Crystal, Space group, Case, Functional, Result
CaMg4Ag2, P42/mnm, -, r2SCAN, cell length a 8.341 Å; unit-cell edge length c 4.564 Å
tetragonal MgScIrPt, P4mm, "Cd_Mg, 1 out of 8", r2SCAN, cell length a 3.241 Å; unit-cell edge length c 6.158 Å; average of the 14 shortest interatomic distances from the doping site 2.957 Å; volume change per atom 0.699 %